HSE06 on r2SCAN geometries predicts that an O atom (bonded to 2 In and 2 Ga; 2.46 Å from the defect) at an O vacancy holding one H (charge -1; as H on metal; the missing O was bonded to 1 In and 2 Ga; nearest metals Ga at 1.6 Å, In at 1.7 Å, Ga at 2.1 Å, Ga at 3.2 Å and Ga at 3.8 Å) in amorphous In-Ga oxide (In:Ga = 1:2) (remark: such values missed their lab check; a learned potential made the glass; metals trap two of the electrons, and in HSE06 such forms are almost never as stable as charge +1) has an electric quadrupole coupling constant C_Q of the O-17 nucleus of -2.77 MHz.

LAK on r2SCAN geometries predicts that an O atom (bonded to 1 In, 1 Ga and 2 Zn; 3.86 Å from the defect) at an O vacancy with one H 2.3 Å away (charge -1; as H on metal; the missing O was bonded to 2 In and 2 Zn; the metals nearest to the vacant site are Zn at 1.6 Å, In at 1.8 Å, Zn at 1.9 Å, In at 2.3 Å and Ga at 3.4 Å) in non-crystalline InGaZnO4 formed by cooling at 270 kelvin per picosecond (remark: such values missed their lab check; a learned potential made the glass; it may ionize in a larger cell; metals trap two of the electrons, and in HSE06 such forms are almost never as stable as charge +1) has an electric quadrupole coupling constant C_Q of the O-17 nucleus of -1.37 MHz.

HSE06 on r2SCAN geometries gives an O atom (bonded to 2 Ga and 1 Zn at 1.82 to 2.06 Å) (the higher in coupling of 2 such) in amorphous gallium-zinc oxide (5:1 Ga:Zn) (melt-quench model no. 4, without defects) (remark: such values missed their lab check; a learned potential made the glass) an electric quadrupole coupling constant C_Q of the O-17 nucleus of 4.68 MHz.

r²SCAN predicts that an O atom (bonded to 1 Ga and 3 Zn; 3.36 Å from the defect) at an O vacancy (charge 0; the missing O was bonded to 1 In, 1 Ga and 1 Zn; nearest metals Ga at 1.6 Å, In at 1.6 Å, Zn at 2.0 Å, In at 3.3 Å and Zn at 3.4 Å) in amorphous 2:1:2 indium-gallium-zinc oxide (remark: such values missed their lab check; a learned potential made the glass) has an electric quadrupole coupling constant C_Q of the O-17 nucleus of 3.13 MHz and a quadrupolar asymmetry of 0.57.

r²SCAN predicts that an O atom (of a hydroxyl; neighbours Ga at 1.90 Å (which has 5 O), In at 2.22 Å (6 O), In at 2.54 Å (4 O); H at 0.977 Å; 0.98 Å from the defect) at interstitial H (charge -1; as a hydroxyl; nearest metals Ga at 2.3 Å, In at 2.7 Å, In at 2.8 Å, In at 3.1 Å and Ga at 3.2 Å) in amorphous 2:3:1 indium-gallium-zinc oxide (remark: such values missed their lab check; a learned potential made the glass; it may ionize in a larger cell; metals trap two of the electrons, and in HSE06 such forms are almost never as stable as charge +1) has an electric quadrupole coupling constant C_Q of the O-17 nucleus of -6.18 MHz and a quadrupolar asymmetry of 0.56.

HSE06 on r2SCAN geometries gives an O atom (bonded to 4 In at 2.09 to 2.46 Å) in amorphous In-Ga oxide (In:Ga = 2:1) (defect-free, quenched sample 6) (remark: such values missed their lab check; a learned potential made the glass) an electric quadrupole coupling constant C_Q of the O-17 nucleus of -2.99 MHz.

HSE06 on r2SCAN geometries gives an O atom (bonded to 2 In, 1 Ga and 1 Zn at 1.99 to 2.24 Å) in amorphous In-Ga-Zn oxide (In:Ga:Zn = 3:2:1) (defect-free, quenched sample 4) (remark: such values missed their lab check; a learned potential made the glass) an electric quadrupole coupling constant C_Q of the O-17 nucleus of 2.27 MHz.

r²SCAN predicts that an O atom (bonded to 3 In at 2.08 to 2.13 Å) (the higher in coupling of 2 such) in amorphous 3:1:1 indium-gallium-zinc oxide (melt-quench model no. 8, without defects) (remark: such values missed their lab check; a learned potential made the glass) has an electric quadrupole coupling constant C_Q of the O-17 nucleus of 5.44 MHz and a quadrupolar asymmetry of 0.49.

LAK on r2SCAN geometries predicts that an O atom (bonded to 3 In and 1 Zn; 3.55 Å from the defect) at an O vacancy with one H 2.2 Å away (charge -1; as H on metal; the missing O was bonded to 1 Ga and 2 Zn; the metals nearest to the vacant site are In at 1.6 Å, In at 1.8 Å, Ga at 2.5 Å, Zn at 2.6 Å and Zn at 3.2 Å) in amorphous 2:1:3 indium-gallium-zinc oxide (remark: such values missed their lab check; a learned potential made the glass; the structure isn't a minimum in HSE06; metals trap two of the electrons, and in HSE06 such forms are almost never as stable as charge +1; includes a lasting rearrangement of the glass) has an electric quadrupole coupling constant C_Q of the O-17 nucleus of 1.73 MHz.

LAK on r2SCAN geometries predicts that an O atom (bonded to 2 In and 1 Ga; 2.57 Å from the defect) at interstitial H (charge -1; as a hydroxyl; nearest metals Ga at 2.5 Å, In at 2.5 Å, In at 2.7 Å, In at 2.7 Å and In at 2.8 Å) in amorphous In-Ga oxide (In:Ga = 1:1) (remark: such values missed their lab check; a learned potential made the glass; it may ionize in a larger cell; metals trap two of the electrons, and in HSE06 such forms are almost never as stable as charge +1; includes a lasting rearrangement of the glass) has an electric quadrupole coupling constant C_Q of the O-17 nucleus of 4.62 MHz.

LAK on r2SCAN geometries predicts that an O atom (bonded to 3 Ga; 2.48 Å from the defect) at an O vacancy (charge 0; the missing O was bonded to 3 Ga; nearest metals Ga at 1.4 Å, Ga at 2.2 Å, Ga at 2.8 Å, Zn at 3.3 Å and Ga at 3.3 Å) in amorphous Ga-Zn oxide (Ga:Zn = 2:1) (remark: such values missed their lab check; a learned potential made the glass) has an electric quadrupole coupling constant C_Q of the O-17 nucleus of 5.90 MHz.

r²SCAN gives an O atom (bonded to 1 In, 1 Ga and 1 Zn at 1.85 to 2.11 Å) in amorphous 1:1:4 indium-gallium-zinc oxide (melt-quench model no. 5, without defects) (remark: such values missed their lab check; a learned potential made the glass) an electric quadrupole coupling constant C_Q of the O-17 nucleus of 4.81 MHz and a quadrupolar asymmetry of 0.61.

r²SCAN gives an O atom (bonded to 3 In and 1 Zn at 1.93 to 2.30 Å) in amorphous indium-zinc oxide (2:1 In:Zn) (melt-quench model no. 8, without defects) (remark: such values missed their lab check; a learned potential made the glass) an electric quadrupole coupling constant C_Q of the O-17 nucleus of -1.62 MHz and a quadrupolar asymmetry of 0.27.

LAK on r2SCAN geometries gives an O atom (neighbours Ga at 1.80 Å (which has 4 O), Ga at 1.83 Å (5 O); 2.92 Å from the defect) at an O vacancy holding one H (charge -1; as H on metal; the missing O was bonded to 3 Ga; nearest metals Ga at 1.7 Å, Ga at 1.7 Å, Ga at 1.7 Å, Ga at 3.5 Å and Ga at 3.7 Å) in amorphous 1:4:1 indium-gallium-zinc oxide (remark: such values missed their lab check; a learned potential made the glass; metals trap two of the electrons, and in HSE06 such forms are almost never as stable as charge +1) an electric quadrupole coupling constant C_Q of the O-17 nucleus of -7.12 MHz and a quadrupolar asymmetry of 0.16.

HSE06 on r2SCAN geometries predicts that an O atom (bonded to 3 In and 1 Zn; 3.16 Å from the defect) at interstitial H (charge +1; as a hydroxyl; nearest metals In at 2.5 Å, In at 2.6 Å, In at 2.7 Å, In at 2.8 Å and In at 3.2 Å) in amorphous In-Zn oxide (In:Zn = 5:1) (remark: such values missed their lab check; a learned potential made the glass) has an electric quadrupole coupling constant C_Q of the O-17 nucleus of -2.33 MHz.

r²SCAN predicts that an O atom (bonded to 2 In and 2 Ga at 1.95 to 2.25 Å) in amorphous indium-gallium oxide (1:5 In:Ga) (melt-quench model no. 4, without defects) (remark: such values missed their lab check; a learned potential made the glass) has an electric quadrupole coupling constant C_Q of the O-17 nucleus of 2.58 MHz and a quadrupolar asymmetry of 0.44.

r²SCAN gives an O atom (neighbours Zn at 1.91 Å (which has 4 O), Zn at 1.92 Å (4 O), Zn at 1.99 Å (4 O), Zn at 2.05 Å (4 O); 3.51 Å from the defect) at an O vacancy holding one H (charge +1; as H on metal; the missing O was bonded to 1 Ga and 3 Zn; nearest metals Ga at 1.8 Å, Zn at 2.0 Å, Zn at 2.3 Å, Zn at 3.1 Å and Ga at 3.4 Å) in amorphous Ga-Zn oxide (Ga:Zn = 1:2) (remark: such values missed their lab check; a learned potential made the glass; includes a lasting rearrangement of the glass) an electric quadrupole coupling constant C_Q of the O-17 nucleus of 1.87 MHz and a quadrupolar asymmetry of 0.72.

LAK on r2SCAN geometries predicts that an O atom (bonded to 1 In, 1 Ga and 1 Zn; 3.65 Å from the defect) at an O vacancy (charge +2; the missing O was bonded to 2 In and 1 Ga; nearest metals In at 2.3 Å, In at 2.3 Å, Ga at 3.2 Å, Ga at 3.3 Å and Ga at 3.3 Å) in amorphous 1:1:2 indium-gallium-zinc oxide (remark: such values missed their lab check; a learned potential made the glass; includes a lasting rearrangement of the glass) has an electric quadrupole coupling constant C_Q of the O-17 nucleus of 3.59 MHz.

LAK on r2SCAN geometries gives an O atom (bonded to 1 In and 3 Zn; to 1 In and 2 Zn without the defect; 3.95 Å from the defect) at an O vacancy (charge +2; the missing O was bonded to 1 In and 2 Zn; nearest metals Zn at 2.1 Å, Zn at 2.1 Å, In at 2.5 Å, In at 3.4 Å and Zn at 3.5 Å) in amorphous indium-zinc oxide (1:1 In:Zn) (remark: such values missed their lab check; a learned potential made the glass) an electric quadrupole coupling constant C_Q of the O-17 nucleus of 2.03 MHz.

HSE06 on r2SCAN geometries predicts that an O atom (bonded to 1 In, 1 Ga and 2 Zn at 1.93 to 2.23 Å) in amorphous 5:1:3 indium-gallium-zinc oxide (melt-quench model no. 5, without defects) (remark: such values missed their lab check; a learned potential made the glass) has an electric quadrupole coupling constant C_Q of the O-17 nucleus of -3.27 MHz.

r²SCAN gives an O atom (bonded to 1 Ga and 3 Zn; 3.62 Å from the defect) at interstitial H (charge -1; as H on metal; nearest metals Zn at 1.8 Å, Zn at 1.8 Å, Zn at 2.6 Å, Zn at 2.8 Å and Zn at 2.8 Å) in amorphous gallium-zinc oxide (1:5 Ga:Zn) (remark: such values missed their lab check; a learned potential made the glass; usually not the lowest form at this charge) an electric quadrupole coupling constant C_Q of the O-17 nucleus of -3.26 MHz and a quadrupolar asymmetry of 0.84.

LAK on r2SCAN geometries gives an O atom (bonded to 2 Ga and 1 Zn; 2.48 Å from the defect) at an O vacancy (charge 0; the missing O was bonded to 1 Ga and 3 Zn; nearest metals Ga at 1.4 Å, Zn at 1.7 Å, Zn at 1.8 Å, Zn at 2.5 Å and Zn at 3.5 Å) in amorphous 1:3:6 indium-gallium-zinc oxide (remark: such values missed their lab check; a learned potential made the glass) an electric quadrupole coupling constant C_Q of the O-17 nucleus of 4.67 MHz.

HSE06 on r2SCAN geometries gives an O atom (neighbours Ga at 1.78 Å (which has 4 O), Ga at 1.86 Å (4 O), Ga at 2.10 Å (5 O); 2.37 Å from the defect) at an O vacancy holding one H (charge +1; as H on metal; the missing O was bonded to 3 Ga; nearest metals Ga at 1.9 Å, Ga at 2.2 Å, Ga at 2.2 Å, Ga at 3.2 Å and Ga at 3.4 Å) in amorphous Ga2O3 (remark: such values missed their lab check; a learned potential made the glass) an electric quadrupole coupling constant C_Q of the O-17 nucleus of 5.75 MHz and a quadrupolar asymmetry of 0.64.

LAK on r2SCAN geometries predicts that an O atom (bonded to 2 Ga and 2 Zn; to 2 Ga and 1 Zn without the defect; 2.58 Å from the defect) at interstitial H (charge -1; as H on metal; nearest metals Zn at 1.6 Å, Zn at 2.2 Å, Zn at 2.4 Å, Zn at 2.8 Å and Ga at 2.8 Å) in amorphous gallium-zinc oxide (1:1 Ga:Zn) (remark: such values missed their lab check; a learned potential made the glass; usually not the lowest form at this charge; includes a lasting rearrangement of the glass) has an electric quadrupole coupling constant C_Q of the O-17 nucleus of -4.40 MHz.

HSE06 on r2SCAN geometries predicts that an O atom (of a hydroxyl; neighbours Zn at 1.96 Å (which has 4 O), Zn at 2.00 Å (5 O), In at 2.20 Å (6 O); H at 0.993 Å; 0.99 Å from the defect) at two interstitial H from a split H2 (charge 0; as one H on metal and a hydroxyl; the metals nearest to either H are Zn at 1.6 Å, Zn at 2.4 Å, Zn at 2.4 Å, Zn at 2.5 Å and In at 2.6 Å) in amorphous indium-zinc oxide (1:2 In:Zn) (remark: such values missed their lab check; a learned potential made the glass) has an electric quadrupole coupling constant C_Q of the O-17 nucleus of -4.43 MHz and a quadrupolar asymmetry of 0.63.

LAK on r2SCAN geometries predicts that an O atom (bonded to 3 In; 2.20 Å from the defect) at interstitial H (charge -1; as a hydroxyl; nearest metals In at 2.7 Å, In at 2.8 Å, In at 2.9 Å, In at 3.2 Å and In at 3.7 Å) in amorphous In2O3 (remark: such values missed their lab check; a learned potential made the glass; metals trap two of the electrons, and in HSE06 such forms are almost never as stable as charge +1) has an electric quadrupole coupling constant C_Q of the O-17 nucleus of 4.23 MHz.

LAK on r2SCAN geometries gives an O atom (bonded to 2 In and 2 Zn; 3.10 Å from the defect) at interstitial H (charge -1; as H on metal; nearest metals Zn at 1.6 Å, In at 2.0 Å, Zn at 2.4 Å, Zn at 2.6 Å and Zn at 3.2 Å) in amorphous In-Ga-Zn oxide (In:Ga:Zn = 5:1:6) (remark: such values missed their lab check; a learned potential made the glass; usually not the lowest form at this charge; includes a lasting rearrangement of the glass) an electric quadrupole coupling constant C_Q of the O-17 nucleus of 2.05 MHz.